r2SCAN+rVV10 gives the reaction O-MoF5* + H2O → O-MoF4(OH)* + HF (co-reactant's ligand exchange; following O-H* + MoF6 → O-MoF5* + HF; the grafted Mo is bonded to one O of the surface) on hydroxylated α-Al2O3(0001), with 15.3 bridging OH per nm² (1.37 nm² cell) (remark: other bonds change too) a difference in zero-point energy between the separated products and the separated reactants (products minus reactants) of 0.00 eV.

RPBE//PBE0-D3(BJ) predicts that the gas-phase reaction AlH2(CH3O) → AlH3 + HCHO (remark: the same calculation in ωB97M-V missed its lab check on main-group barriers; the saddle lies below the separated products) has a one-step enthalpy of activation, 298 K of 165.8 kJ mol⁻¹.

PBE0-D3(BJ)//ωB97X-D3(BJ) gives the gas-phase ion-pair formation e⁻ + GaCl2(dmae) → GaCl2⁻ + dmae⁺ (rearranged) + e⁻ (dmae: 2-dimethylaminoethoxo) (remark: not checked against measurements) a thermochemical onset at 0 K of 6.57 eV.

RPBE//r2SCAN+rVV10 predicts that the reaction N-SiH2(NEt2)* + NH2 → N-SiH(NEt2)* + NH3 (hydrogen abstraction by a radical; following N-H* + SiH2(NEt2)2 → N-SiH2(NEt2)* + HNEt2; the grafted Si is bonded to one NH of the surface) on β-Si₃N₄(0001) terminated with 6.0 NH₂ and 6.0 NH groups per nm² (1.50 nm² cell) (remark: not checked against measurements) has an E_rxn (non-interacting reactants to non-interacting products) of -0.98 eV, a reaction energy ΔE from non-interacting reactants to adsorbed products, desorption not included of -1.06 eV and an energy of desorption of the volatile reaction product of 0.09 eV.

rev-vdW-DF2//PBE0-D3(BJ) predicts that the gas-phase reaction Rh(hfac)(CO)2 → Rh(CO)2 + hfac (hfac: hexafluoroacetylacetonate) (remark: not checked against measurements) has a molar enthalpy of reaction at 298 K of 433.3 kJ mol⁻¹.

CCSD(T)//ωB97X-D3(BJ) gives the Ga(CH₂)(CH₃)₂ + H₂ abstraction channel of the gas-phase H + Ga(CH₃)₃ reaction an enthalpy change from reactants to products at 298 K of -21.3 kJ mol⁻¹.

hybrid DFT (HSE06) gives an adatom of W on free-standing monolayer 2H-WTe2 a stable charge state at midgap Fermi level of 0.00 e, a q_max (stable charge states) of 1 e and a stable charge state, min. of 0.00 e.

HSE06+D3(BJ) predicts that an O vacancy near the interface of amorphous HfO₂ on one-layer WSe₂ (3.5 Å into the amorphous HfO2 from interface 2, at a site bonded to 4 Hf) (remark: one site in one model; this method missed its lab check) has an isotropic 177Hf hyperfine splitting constant of the atom bearing the most spin density, in the +1 charge state of 217.3 MHz.